Computed values

1. Cs3CdPb2F9 (P-3m1): PBE+D3(BJ) (remark: doubtful: it includes the strain energy of another functional's geometry) CsPbF3–CsCdF3 mixing energy (Pm-3m endmembers as reference) -2.504 meV/atom